DFT results

[r2SCAN] Sc₄SiN₃ [No. 194]: compression modulus = 165 GPa
[r2SCAN] molybdenum platinum silicide (MoPt₂Si₃) [No. 26]: Mo 4d PDOS per atom integrated over occupied states = 5.6, band center ε_4d − EF of occupied Mo states = -3.06 eV, Pt 5d PDOS per atom integrated over occupied states = 8.9, band center ε_5d − EF of occupied Pt states = -4.75 eV, Si 3p PDOS per atom integrated over occupied states = 2.7, band center ε_3p − EF of occupied Si states = -4.68 eV
[r2SCAN] copper(II) selenite (CuSeO₃) [No. 61]: C44 = 11.3 GPa, C55 = 17.2 GPa, C66 = 61.7 GPa
[r²SCAN+rVV10] potassium lithium uranium sulfide (K₃LiU₃S₈) [No. 166]: site-projected magnetic moment of U = 1.91 Bohr magnetons
[HSE06] NpRbPo₂ [No. 166]: calculated VBM–CBM gap = 1.63 eV
[r2SCAN] intermetallic Mg₈Ag₆Zn [No. 148]: Ag 4d partial density of states at the Fermi level per eV per Ag atom = 0.026, Zn 3d partial density of states at the Fermi level per eV per Zn atom = 0.005
[r2SCAN] yttrium iridium germanide (Y₂Ir₃Ge) [No. 166]: reflectivity (450 nm) = 53 %, reflectivity (550 nm) = 59 %, reflectivity (633 nm) = 57 %, reflectivity (650 nm) = 57 %
[r2SCAN] intermetallic Y₄ScIr₅ [No. 123]: colour parameter L* = 78, CIELAB a* (+ red, − green) = 5, yellowness (b*) = 26, CIELAB chroma = 27